Calculated properties

Compound  Case  Method  Remark  IR intensity gained per cell (single-line equivalent at equal height) [km/mol]
α-cristobalite SiO2(101) slab bearing 4.9 single silanols (≡Si-OH) per square nanometer of surface  gain peak (mostly the C-H stretch of CH3 bonded to N) in the infrared difference spectrum (after less before, reacting groups only, field normal to the surface, 20 cm-1 line width) of the step Hf-O-H* + Zr(NMe2)4 → Hf-O-Zr(NMe2)3* + HNMe2 (earlier: HfCl4 binds at O-H and loses Cl as HCl, then H2O replaces the grafted group's Cl with OH, releasing HCl (three times)), cell area 1.6 nm²  r²SCAN+rVV10  not checked against measurements; the product may have lower forms  23
adsorbate-free Mo(110)  gain peak (mostly the scissor of CH2 bonded to two Mo and O) in the infrared difference spectrum (after less before, reacting groups only, field normal to the surface, 20 cm-1 line width) of the step OMe* → H2C=O* + H* (earlier: OMe is adsorbed alone), cell area 1.1 nm²  r²SCAN+rVV10  not checked against measurements; the product may have lower forms  2.7
aminated monoclinic HfO2(001) with surface densities of 3.8 bridging NH2/nm² and 3.8 bridging OH/nm²  gain peak (mostly the O-H stretch of hydrogen-bonded OH bonded to three Hf) in the infrared difference spectrum (after less before, reacting groups only, field normal to the surface, 20 cm-1 line width) of the step N-H* + HfCl4 → N-HfCl3* + HCl, cell area 1.1 nm²  r²SCAN+rVV10  not checked against measurements; the product may have lower forms  2.5
4H-SiC(0001) with 1 ML of OH atop the surface Si atoms  gain peak (mostly the rock of CH3 bonded to N) in the infrared difference spectrum (after less before, reacting groups only, field normal to the surface, 20 cm-1 line width) of the step O-H* + Hf(NMe2)4 → O-Hf(NMe2)3* + HNMe2, cell area 1.0 nm²  r²SCAN+rVV10  not checked against measurements; an idealized termination; the product may have lower forms  19
dimerized Ge(100) slab (2×1 reconstruction, one terminal H per dimer atom)  gain peak (mostly the rock of CH3 bonded to N; the 3rd highest in wavenumber of 3 such) in the infrared difference spectrum (after less before, reacting groups only, field normal to the surface, 20 cm-1 line width) of the step Ge-H* + Hf(NMe2)4 → Ge-Hf(NMe2)3* + HNMe2, cell area 1.3 nm²  r²SCAN+rVV10  not checked against measurements; the product may have lower forms  2.2
adsorbate-free Ag(111)  gain peak (mostly the umbrella of CH3 bonded to Si) in the infrared difference spectrum (after less before, reacting groups only, field normal to the surface, 20 cm-1 line width) of the step SiMe3(NMe2) → SiMe3* + NMe2*, cell area 1.2 nm²  r²SCAN+rVV10  not checked against measurements; the product may have lower forms  1.1
dimerized Si(100) slab (2×1 reconstruction, one terminal H per dimer atom)  gain peak (mostly the Si-H stretch of SiH bonded to three Si) in the infrared difference spectrum (after less before, reacting groups only, field normal to the surface, 20 cm-1 line width) of the step Si-H* + Si(nPr)Cl3 → Si-Si(nPr)Cl2* + HCl, cell area 1.2 nm²  r²SCAN+rVV10  not checked against measurements; the product may have lower forms  14
bare GaAs(110)  gain peak (mostly the rock of CH3 bonded to N; the higher in wavenumber of 2 such) in the infrared difference spectrum (after less before, reacting groups only, field normal to the surface, 20 cm-1 line width) of the step SiMe3(NMe2) → SiMe3* + NMe2*, 1.4 nm² cell  r²SCAN+rVV10  not checked against measurements; the product may have lower forms  7.9